First-principles data

We ran HSE06 on H_Te in Bi3SbTe6 in #166 (an ordered alloy, on the 6c site with 3 Bi neighbours at a mean 3.07 Å) (remark: this charge state isn't settled) and found that its d_min(H–Te), q = +3 is 1.68 angstrom, its Δr(H) from the lattice site, q = +3 is 2.10 angstrom, its d_min(H–Bi), q = +1 is 1.90 angstrom, its Δr(H) from the lattice site, q = +1 is 1.18 angstrom, its d_min(H–Bi), q = -3 is 1.84 angstrom and its Δr(H) from the lattice site, q = -3 is 1.53 angstrom.